Calculated properties

Task: estimate the SevenNet-l3i5 (machine-learned potential) result for NbRu2Al (110) (Fm-3m, no. 225) (4.4 Å film).
Answer: surface energy 2.40 J/m²